Computed values

Nb_4/SiO$_{2}$(101) (α-cristobalite, 2.4 OSiMe3 nm⁻², 2.4 OH nm⁻²), lowest-energy structure found, unreacted with the surface by r²SCAN+rVV10 (remark: this method missed its lab check; may include a change of the surface itself; an atom lies within the surface; rests on an intact structure that is metastable against reacting with the surface) -> ΔE per atom relative to bulk metal 3.21 eV, E$_{b}$/n relative to isolated gas-phase atoms (positive = bound) 3.55 eV, energy required to break up into separate 2- and 2-atom clusters on the surface 4.09 eV
Pt_5 on β-Si$_{3}$N$_{4}$(10$\bar{1}$0) (4.5 NH$_{2}$ nm⁻² and 4.5 NH nm⁻²), lowest-energy structure found, unreacted with the surface by rev-vdW-DF2 (remark: the same calculation in r2SCAN+rVV10 missed its lab check; may include a change of the surface itself; a lower flat form between the capping groups may have been missed; the flat form isn't level) -> ΔE per atom relative to bulk metal 1.71 eV, energy required to break up into separate 3- and 2-atom clusters on the surface 2.41 eV
6-atom Re nucleus on a substrate-free MoS$_{2}$ monolayer with one S vacancy for every 16 top S sites, lowest-energy structure found, unreacted with the surface by GGA-PBEsol (remark: the same calculation in r2SCAN+rVV10 missed its lab check) -> ΔE per atom relative to bulk metal 2.52 eV, E$_{b}$/n relative to isolated gas-phase atoms (positive = bound) 6.27 eV